Computed values

Crystal; Case; Functional; Remark; Infrared intensity (per cell, field normal to the surface) [km/mol]
(101)-oriented alpha-cristobalite SiO2 with 4.9 Q3 Si-OH surface sites per nm²; band of the Si-O stretch of OH bonded to Si (one mode per cell) at the reacting site after the step Hf-O-H* + Hf(NMe2)4 → Hf-O-Hf(NMe2)3* + HNMe2 (earlier: HfCl4 binds at O-H and loses Cl as HCl, then H2O replaces the grafted group's Cl with OH, releasing HCl (three times)), A_cell = 1.6 nm²; r2SCAN+rVV10; "not checked against measurements; the product may have lower forms"; 32